Simulation summary

## willemite-II silicon nitride (I-43d, cubic), biaxially strained by +1.5% in the (001) plane, cell otherwise fixed
PBE0@PBE results
theoretical minimum vertical band gap: 6.304 eV
experimental value: unstrained Si3N4 (γ, spinel, Fd-3m): band gap = 5.05 eV

## Cs2Au2SeS5 (C2)
BLYP results
theoretical minimum vertical band gap: 1.643 eV